Simulation summary

VMo₂ [C2/m] was studied in DFT-r2SCAN, where its real permittivity ε′ at 633 nm equals -0.26 and its optical dielectric constant (imaginary part, 633 nm) equals 28. Within r²SCAN+rVV10, Cs2LiCuCl6 [I4/mmm] is found to have a mn* parallel to the (001) plane of 5.0 m₀ and an effective electron mass in the c direction of 14 m₀. Within r²SCAN+rVV10, Ba2CaBi2 [Cmc21] is found to have an E_hull of 1 meV/atom, an energy of cohesion of 3.51 eV/atom, a D_calc of 5.61 g/cm3 and a formation energy with SOC of -1.135 eV/atom. V₈Mn [I4/mmm] was studied in DFT-r2SCAN, where its 11 component of the elastic stiffness tensor in Voigt notation equals 254 GPa, its 12 component of the elastic stiffness tensor in Voigt notation equals 85.3 GPa, its 13 component of the elastic stiffness tensor in Voigt notation equals 94.4 GPa, its 33 component of the elastic stiffness tensor in Voigt notation equals 226 GPa, its 44 component of the elastic stiffness tensor in Voigt notation equals 11.5 GPa and its 66 component of the elastic stiffness tensor in Voigt notation equals 14.0 GPa. CaPtH₆ [R-3m] was studied in DFT-r2SCAN, where its spin-orbit-corrected cohesive energy E_coh equals 3.12 eV/atom. Within DFT-r2SCAN, MnPd₆Ga₃ [P2₁/m] is found to have a first-neighbor distance r(Pd–Ga) of 2.52 angstrom and a first-neighbor distance r(Mn–Pd) of 2.73 angstrom. Cu₃TaTe₃Se [R3m] was studied in r²SCAN + SOC, where its spin splitting of the valence band equals 6 meV, its α (VB spin splitting) equals 0.26 eV Å, its CB spin splitting equals 49 meV and its conduction-band spin-splitting constant α equals 0.51 eV Å. Within DFT-r2SCAN, Ca₃Sn [P6₃/m] is found to have an E_form of -0.53 eV/atom.